Simulation summary

tetragonal BaSrZrSnO6 (space group I4/mmm, tetragonal)
functional: DFT (PBEsol)
density ρ: 6.286 g cm⁻³
mean nearest-neighbor separation: 2.221 Å
cell length a: 5.849 Å
unit-cell parameter c: 16.40 Å
average bond length from Ba to its 12 closest atoms: 2.923 Å
average bond length from Sr to its 12 closest atoms: 2.909 Å

monoclinic TiTaGe2Si2 (space group C2, monoclinic)
functional: PET-MAD-S 1.6 (machine-learned potential)
V/N: 15.0 Å^3/atom

trigonal RbKGeF6 (space group P3m1, trigonal)
functional: DFT (PBE)
mean electronic dielectric constant ε∞: 2.033
n_avg (long-wavelength limit, mean over directions): 1.426
ne − no: -0.018

trigonal In3PSb2 (space group P3m1, trigonal), Cd on the In site (next to 1 P and 3 Sb), 1 in 12
functional: PET-MAD-S 1.6 (machine-learned potential)
substitution energy: 0.50 eV

pyrite-type PdSb2, (111) facet, 3.7 Å film
functional: DFT (PBEsol)
density of states within about 0.4 eV of the Fermi energy: 0.314 states/eV per atom

rhombohedral AlBAs2 (space group R3m, rhombohedral), (11-20) facet, 3.7 Å film
functional: PET-OMat-S (machine-learned potential)
surface energy γ: 0.44 J/m²

WMoO6 (space group Pmn21), sheet, 2 layers
functional: rVV10
CBM effective mass: 0.53 m_e

Zr2AlN (space group P63/mmc)
functional: DFT (PBE)
cell length a: 3.254 Å
unit-cell parameter c: 14.40 Å

tetragonal LaCoSi (space group P4/nmm, tetragonal), (100) facet, 10.0 Å film
functional: DFT (PBEsol)
mean nearest-neighbor separation: 2.450 Å
distance between the top and bottom atomic planes of the slab: 8.376 Å
min. internuclear distance: 2.232 Å

wurtzite CdSe (space group P63mc), (11-20) surface, 10.8 Å film
functional: HSE06@PBE
ionization potential: 6.32 eV
observed: CdSe (wurtzite, P63mc): ionisation energy 6.5 eV

monoclinic Bi2InSbTe3Se3 (space group Cm, monoclinic), nanosheet, 1 layer
functional: HSE06@PBE
remark: doubtful
conduction band minimum below the vacuum level: 4.44 eV

cubic Ni4TiSiO8 (space group F-43m, cubic)
functional: HSE06 hybrid DFT
maximum local spin moment: 1.691 μB

Ta2WN3 (space group P-62m), (10-10) surface, 4.5 Å film
functional: DFT (PBEsol)
surface energy γ: 3.16 J/m²

monoclinic Sn2GeSi5 (space group Cm, monoclinic), neutral Sn vacancy (next to 1 Ge, 2 Si and 1 Sn), 32-atom cell
functional: AM05
calculated gap between the highest occupied and lowest unoccupied levels: 0.000 eV

Co2Ni2Cu, (001) film, about 12 Å thick (on the ordered crystal's own axes), with Pt for the outermost Co
functional: DFT (PBE)
E_vac − EF: 5.38 eV

monoclinic YTaO4 (space group P2_1, monoclinic), neutral Y vacancy, 24-atom cell
functional: DFT (PBE)
mean radial displacement of the defect's first coordination shell (positive outward): 0.200 Å
max. displacement of host atoms: 0.932 Å